Q: What does r²SCAN+rVV10 give for SrO-terminated tetragonal SrTiO3(001), initially clean, with 9.9 HF nm⁻² adsorbed (cell area 1.21 nm²) (remark: a rebuilt layer, which a real surface needn't reach; from a provisional projection)?
A: The initial-state average ICOHP of the back bonds to O left unbroken, for surface Ti that gains 1 added F neighbors is -4.44 eV and the ICOHP_avg,after of retained Ti–O back bonds for surface Ti coordinated by 1 added F is -4.85 eV.